Calculated properties

Calculations on HfZr2TiN4 [P3m1] with PBEsol yield a D(E) averaged from about 0.4 eV below to about 0.4 eV above E<sub>F</sub> of 0.285 states/eV per atom.
Calculations on a neutral Pt-on-Ni antisite (site 4 of 4) in Mn2PtNi9 [Cmmm] (24-atom cell, from the pure elements) with TM (remark: doubtful: it includes the strain energy of another functional's geometry) yield a formation enthalpy of -0.20 eV.
With PBEsol, we obtain for the (110) surface plane of Sc<sub>4</sub>ZrAg<sub>5</sub> [P4/mmm, No. 123] (4.7 Å thick layer) a D(E) averaged from about 0.2 eV below to about 0.2 eV above E<sub>F</sub> of 1.447 states/eV per atom.
Calculations on the (100) surface of Zr4RhGa [I422] (16.6 Å film) with OFR2 yield an E<sub>vac</sub> − E<sub>F</sub> of 3.32 eV.
With SCAN+rVV10, we obtain for the neutral O vacancy in NpOSe [P4/nmm, No. 129] (24-atom cell, chemical potentials of the pure elements) (remark: doubtful: it includes the strain energy of another functional's geometry) a formation enthalpy of 5.03 eV.
Calculations on Hf<sub>6</sub>PdRhCo<sub>2</sub>Cu<sub>2</sub>Al<sub>6</sub> [P-6, No. 174] with MACE-MPA-0 (machine-learned potential) yield a G<sub>VRH</sub> of 55.76 GPa, an E<sub>VRH</sub> of 148.4 GPa, a C11 of 220.7 GPa, a C12 of 88.99 GPa, a C13 of 133.3 GPa and a C33 of 161.6 GPa.
Calculations on the (11-20) surface of NaIBr2 [P63/mmc] (4.6 Å film) with HSE06 yield a calculated E<sub>g</sub> (direct) of 3.098 eV.
Calculations on the (010) surface plane of VPd<sub>5</sub> [Cmmm, No. 65] (17.1 Å thick layer) with r2SCAN yield a magnetic moment of 0.22 μ_B/atom.